crystal, system, method, result
TS for the homogeneous vapor-phase exchange of ligands that converts ReCl₅ and Al(CH₃)₃ into Re(CH₃)Cl₄ and Al(CH₃)₂Cl, "2-step triplet route, step 2", ωB97X-D3(BJ), r(Re–Cl) of the scissile bond 3.61 Å; Re-Cl Mayer bond order (bond broken by the reaction) 0.10; r(Al–C) of the scissile bond 2.79 Å; Al-C Mayer bond order (bond broken by the reaction) 0.15; Re–C distance (bond formed in the reaction) 2.15 Å; Mayer bond index of the Re-C bond that the reaction creates 0.93
ReF₆ + SiCl₄ → ReClF₅ + SiCl₃F (gas-phase ligand exchange), -, ωB97X-D3(BJ), length of the newly formed Re–Cl bond in the first product 2.24 Å; MBO(Re–Cl) for the new bond in the first product 1.22; Hirshfeld charge of Re in the first product 0.84 e; length of the newly formed Si–F bond in the second product 1.58 Å; second-product Mayer bond order for the newly created Si–F bond 1.18; Si Hirshfeld charge (product 2) 0.42 e
pre-reactive complex for the silylation reaction ReCl₅ + SiH₄ → Re(SiH₃)Cl₄ + HCl in the gas phase, triplet state, ωB97X-V, r(Re–Cl) of the scissile bond 2.26 Å; Re-Cl Mayer bond order (bond broken by the reaction) 1.14; r(H–Si) of the scissile bond 1.53 Å; H-Si Mayer bond order (bond broken by the reaction) 0.62; Re–Si distance (bond formed in the reaction) 3.29 Å; Mayer bond index of the Re-Si bond that the reaction creates 0.17